Computed values

tetragonal Co4Zn in I4/m (under 8 GPa) was studied in PBEsol+DMFT, where its maximum long-time d-shell magnetic moment in the paramagnetic phase equals 0.708 μ_B, its largest instantaneous d-electron local moment equals 1.558 μ_B and its quasiparticle mass enhancement factor m*/mb equals 2.202.
tetragonal Ba2BeN2 in I4/mmm (under uniaxial strain of +1.5% in the [100] direction, other dimensions fixed) was studied in evGW0@r2SCAN, where its calculated minimum vertical band gap equals 1.781 eV.
Within DFT-r2SCAN, monoclinic MgCd5S6 in Cm (under biaxial strain of -3.6% in the (010) plane) is found to have a static dielectric constant κ of 8.3.
Within MACE-MPA-0 (machine-learned potential), Mg2Zr3In3 in C222 is found to have a volume per atom of 22.3 Å³ per atom.
Within rVV10, SnGeBi2S5 in R3m (remark: doubtful: differences from other cells or methods may come from unequal k-meshes, smearings or other settings; without LO-TO splitting) is found to have a highest Γ-point phonon frequency of 263 cm^-1.
orthorhombic Ir3Zn in Cmmm was studied in HSE12, where its lowest Γ-point phonon frequency excluding acoustic modes (imaginary reported as negative) equals 30.85 cm^-1.
cubic KBaTa2O6 in Fm-3m was studied in GAM, where its volume per atom equals 13.6 Å³ per atom.
orthorhombic EuMnSbF in Pmmn (under 4.5 GPa) was studied in PET-OMat-S (machine-learned potential) (remark: without LO-TO splitting), where its highest Γ-point phonon frequency equals 448 cm^-1.
Within DFT-HSE06, hexagonal CoMoN2 in P6_3mc is found to have an electronic density of states near the Fermi level (within about 0.2 eV) of 0.098 states/eV per atom, a spin polarisation in the vicinity of the Fermi level of -40.89 % and a maximum spin magnetic moment on a single atom of 2.378 μ_B.
Within DFT-PBEsol, rhombohedral Cd2Zn5STe6 in R3m is found to have an elastic stiffness coefficient c33 of 92.98 GPa, an elastic stiffness coefficient c44 of 17.11 GPa, a Voigt-Reuss-Hill Poisson ratio ν_VRH of 0.321, a vL (polycrystal) of 3.642 km/s, a polycrystalline shear wave velocity of 1.870 km/s and a θD from the mean sound velocity of 204.6 K.
tetragonal ordered Hf0.5Zr0.5Zn in P4/mmm was studied in DFT-PBEsol, where its Voigt-Reuss-Hill Poisson ratio ν_VRH equals 0.311, its vL (polycrystal) equals 4.524 km/s, its polycrystalline shear wave velocity equals 2.367 km/s and its θD from the mean sound velocity equals 303.3 K.
orthorhombic K2Li4BiSb in Pmm2 was studied in HISS (remark: without LO-TO splitting), where its highest Γ-point phonon frequency equals 397 cm^-1.
Within WC, rhombohedral Ca3La2 in R-3m (under 8 GPa) is found to have a calculated energy gap of 0.00 eV.
monoclinic Y6Ge3Se2S in C2/m (under biaxial strain of -0.75% in the (001) plane) was studied in DFT-PBEsol, where its lowest Γ-point phonon frequency excluding acoustic modes (imaginary reported as negative) equals 96.12 cm^-1.
Within DFT-PBEsol, BaCu2As2 in P4/nmm (remark: without LO-TO splitting) is found to have a highest Γ-point phonon frequency of 197 cm^-1.
orthorhombic Ru2Cu2Co in Immm (same cell size and shape as Ru2Rh2Co) was studied in DFT-r2SCAN, where its average distance from each atom to its closest neighbor equals 2.603 Å and its ⟨dNN⟩ (Cu site, 12-fold coordination) equals 2.651 Å.
Within r2SCAN+D3(BJ), monoclinic ScTaO4 (scandium tantalate) in P2_1/c is found to have a volume per atom of 11.8 Å³ per atom.
tetragonal HfPd6Cd in P4/mmm was studied in DFT-PBEsol, where its elastic stiffness coefficient c33 equals 226.2 GPa, its elastic stiffness coefficient c44 equals 91.47 GPa, its Voigt-Reuss-Hill Poisson ratio ν_VRH equals 0.340, its vL (polycrystal) equals 4.617 km/s, its polycrystalline shear wave velocity equals 2.273 km/s and its θD from the mean sound velocity equals 304.7 K.
Within DFT-r2SCAN, tetragonal Mg2ZnN2 in I4/mmm (uniaxially strained by -2% along [100]) is found to have a c of 12.19 Å, a ρ_calc of 4.050 g/cc, an average distance from each atom to its closest neighbor of 1.965 Å, a minimum first-shell coordination distance d_min of Zn of 1.835 Å, a largest Zn–ligand distance in the first coordination shell of 1.835 Å and a ⟨ε⊥⟩ of 0.171 %.
Within MACE-MPA-0 (machine-learned potential), Na2CdZn3AlGaSe8 in P1 is found to have a ΔHf of -0.81 eV/atom.
Within DFT (LDA), monoclinic SnPt3O8 in C2/m is found to have an electron effective mass m* of 1.47 m_0.
Within DFT-r2SCAN, rhombohedral Pb4SSe2Te in R3m is found to have a ρ_calc of 7.934 g/cc, an average distance from each atom to its closest neighbor of 3.071 Å, a cell parameter a of 4.395 Å, a c of 43.02 Å and a mean radius of the first coordination shell around the lead site of 3.093 Å.
anti-CdI2-type dititanium oxide (uniaxially strained by +1% along [1-100]) was studied in GFN1-xTB (tight binding), where its volume per atom equals 12.6 Å³ per atom.
Within WC, Pb3Sn3S2Se4 in P-3m1 is found to have a calculated energy gap of 0.00 eV.